DFT results

r2SCAN+rVV10 run on wz-AlN:Zn,Ta with 4.17% Zn and 2.08% Ta as percentages of all cation sites, zero stress, single Al45Zn2TaN48 SQS, lowest-energy unconstrained switching path found, 48 f.u. reversed (remark: not checked against measurements) finished: polarization switching barrier = 90.7 meV per formula unit